First-principles data

compound; space group; system; method; computed energy gap between occupied and unoccupied states [eV]; M_tot per cell [Bohr magnetons]; highest spin moment of any atom [Bohr magnetons]
Sn4Se7S; P3m1; Sb substituting for Se (site 3 of 3), 1 in 21; HSE06+D3(BJ)-ATM; 0.482; 1; 0.144